## HgRb2O2 (I4/mmm), (001) slab, outermost layer Rb, subsurface O
r2SCAN results
outer atoms move out from slab middle (Rb): 0.01 Å